DFT results

Calculations on the Y adatom on Al/Y-terminated D019 Al3Y(0001) (unreconstructed surface) with RPBE (remark: not checked against measurements; this ideal face wouldn't be stable in equilibrium) yield an effective formation energy with chemical potentials set by the stoichiometric bulk crystal at 300 °C of 0.37 eV.
With r2SCAN molecular dynamics, we obtain for the recoil ejection of Br from the surface of initially clean Si(100)-p(2×2) (asymmetric dimers) with 5.1 HBr/nm² added (T = 0 K, cell area A = 1.18 nm², E_recoil = 5.062 eV, outward and ⊥ surface, outermost Br bound to 1 surface Si, single trajectory) a peak restoring force on Br of 2.38 eV/Å, an upward displacement of the Br atom at maximum force of 0.61 Å, an ejection angle from the surface normal as the Br clears the surface of 5 deg, a parallel kinetic energy E_∥ of Br on clearing the surface of 0.00 eV, a lattice kinetic energy as the departing Br atom clears the slab of 0.45 eV and a largest slab-atom displacement at the moment the ejected Br comes clear of 1.93 Å.
With r2SCAN meta-GGA, we obtain for Os on Mo's site at the top of the slip by 1/2[1-11] on (110) in Mo (Im-3m) (remark: not checked against measurements) a segregation energy at the site closest to the fault plane (negative = bound) of -0.439 eV and a change in fault energy per 1% of sites, estimated for a dilute random solid solution of -28.9 mJ/m².
Calculations on the gas-phase dissociative ionization e⁻ + FeI2(CO) → FeI2 + CO⁺ + 2 e⁻ with r2SCAN-D4//ωB97X-D3(BJ) (remark: not checked against measurements) yield a thermochemical threshold at 0 K of 14.71 eV.
Calculations on the ligand transfer F* + BCl3 → Cl* + BFCl2, which hands Cl to a top Al atom (originally bonded to 2 O and 2 F) on amorphous Al₂O₃ with 7.2 F/nm² (in-plane supercell area: 1.11 nm2) with rev-vdW-DF2//r2SCAN+rVV10 (remark: not checked against measurements; one patch of a glass that a learned potential made; the surface is metastable, as it has a lower form) yield an E_ads before reaction (negative = bound) of -0.40 eV, a reaction energy at infinite separation of both reactants and products of -0.31 eV, a reaction energy from the separated reactants to the adsorbed products, before desorption of -0.71 eV and a desorption energy of the volatile product of 0.40 eV.
With HSE06 hybrid DFT, we obtain for the O₂ interstitial in amorphous In-Zn oxide with a cation ratio of In:Zn = 1:3 (at a site next to a void, relaxing in charge state 0 to triplet O₂ with one O not bonded to any metal and the other bonded to Zn at 2.30 Å, Fermi level at the CBM, relative to O₂ gas) (remark: a learned potential made the glass; not checked against measurements, and a related check on crystals missed; without dispersion; one site in one model) a formation energy of the defect in the 0 charge state of 1.55 eV, a formation energy of the defect in the -1 charge state of 0.97 eV and a formation energy of the defect in the -2 charge state of 0.65 eV.
With GGA-PBEsol, we obtain for Yb-substituted polar orthorhombic ZrO₂ with Yb on 12.5% of cation sites and 3.12% of the O sites vacant to compensate it (σ = 0, single SQS configuration, Zr₂₈Yb₄O₆₂) (remark: not checked against measurements) a cell parameter a of 5.244 Å, a cell length b of 5.089 Å and a unit-cell dimension along the c axis of 5.115 Å.
Calculations on the reaction 2 Al(C2H5)3(g) + 1/2 [RhCl3]2(g) → RhAl(s) + AlCl3(g) + 3 C2H4(g) + 3 C2H6(g) with ωB97M(2) with measured sublimation enthalpies and rev-vdW-DF2's formation energy of the solid (remark: the same calculation in ωB97M-V missed its lab check) yield an enthalpy of reaction at 298 K of -7.01 eV.